Calculations on Sr substituting for Nb in InNbO4 (P2/c) (1 in 4) with DD-r2SCANH yield a calculated HOMO-LUMO energy gap ΔE$_{HL}$ of 2.521 eV, a net spin magnetisation per cell of 3 μB and a max. atomic spin moment m$_{s}$ of 0.662 μB.
Calculations on Pd substituting for Si in β-MoSi2 (P6222) (1 in 18) with GGA-PBEsol yield a calculated HOMO-LUMO energy gap ΔE$_{HL}$ of 0.000 eV.
Calculations on a neutral Si antisite on the Au site in Au2 Ba1 Se4 Si1 (I222, No. 23) (32-atom supercell) with GGA-PBEsol (remark: doubtful: the moment doesn't fit the electron count, so bands are partly filled on this k-mesh) yield a calculated HOMO-LUMO energy gap ΔE$_{HL}$ of 0.000 eV.
Calculations on Pb substituting for Bi in BiSbTe3 (R3m) (25% Pb) with LDA yield a calculated HOMO-LUMO energy gap ΔE$_{HL}$ of 0.000 eV.
With GGA-PBEsol, we obtain for a neutral Sb antisite on the Ga site (next to 4 P) in ordered GaP$_{0.625}$Sb$_{0.375}$ (R3, No. 146) (32-atom supercell) a calculated HOMO-LUMO energy gap ΔE$_{HL}$ of 0.000 eV.
With GGA-PBEsol, we obtain for a vanadium substitutional on Si in monoclinic Cu$_{2}$SiS$_{3}$ (dopant: V, 25%) a calculated HOMO-LUMO energy gap ΔE$_{HL}$ of 0.066 eV.
Calculations on a N substitutional on O (site 4 of 6) in Cd1 O3 Zn2 (Pm, No. 6) (dopant: N, 16.7%) with GGA-PBEsol yield a calculated HOMO-LUMO energy gap ΔE$_{HL}$ of 0.000 eV.
With HSE06+D3(BJ), we obtain for a Cd substitutional on Bi in skippenite (Bi$_{2}$Se$_{2}$Te) (site fraction 1/14) a calculated HOMO-LUMO energy gap ΔE$_{HL}$ of 0.000 eV.
Calculations on I substituting for S (site 1 of 3) in Cu2ZnSiS4 (Pmn21) (6.25% I) with DD-r2SCANH yield a calculated HOMO-LUMO energy gap ΔE$_{HL}$ of 1.268 eV, a net spin magnetisation per cell of 1 μB and a max. atomic spin moment m$_{s}$ of 0.272 μB.
Calculations on Al3 As2 In4 Sb5 (Cm, No. 8) with HSE yield a calculated HOMO-LUMO energy gap ΔE$_{HL}$ of 0.065 eV.
Calculations on Rb2KMnF6 (I4/m) with WC yield a calculated HOMO-LUMO energy gap ΔE$_{HL}$ of 0.629 eV.
Calculations on Al6 C3 N2 (R$\bar{3}$m, No. 166) with r2SCAN+D4 yield a calculated HOMO-LUMO energy gap ΔE$_{HL}$ of 0.000 eV.
Calculations on a neutral O vacancy (site 4 of 10) in Li6CuB4O10 (P1) (42-atom cell) with HSE yield a calculated HOMO-LUMO energy gap ΔE$_{HL}$ of 2.167 eV, a net spin magnetisation per cell of 0.000 μB and a max. atomic spin moment m$_{s}$ of 0.000 μB.
Calculations on neutral interstitial N in In1 N3 Sc2 (Pmmm, No. 47) (24-atom supercell) with HSE yield a calculated HOMO-LUMO energy gap ΔE$_{HL}$ of 0.822 eV, a net spin magnetisation per cell of 1 μB and a max. atomic spin moment m$_{s}$ of 0.263 μB.
With vdW-DF3-opt1, we obtain for As2 Ge1 Te4 (R$\bar{3}$m, No. 166) a calculated HOMO-LUMO energy gap ΔE$_{HL}$ of 0.124 eV.
With r2SCAN+rVV10, we obtain for Te substituting for Cu in stannite Cu2ZnGeSe4 (I-42m) (1 in 10) a calculated HOMO-LUMO energy gap ΔE$_{HL}$ of 0.000 eV.